Calculated properties

Within r2SCAN+rVV10//rev-vdW-DF2, adsorbed Ru(CO)2 on Ru(0001) with preadsorbed N at 3.9 atoms/nm² (supercell area of 1.02 nm²) (remark: the same calculation in rev-vdW-DF2 missed its lab check on clean surfaces; a ligand is bound by another atom than usual; the search may have missed a lower arrangement of the layer) is found to have a change in adsorption energy from the clean surface (positive if weaker) of 0.68 eV.